Q: What does revPBE+D3(BJ) give for a sheet of In6Te2Se3S in Cm (1 layer)?
A: The E_vac − E_CBM is 4.10 eV.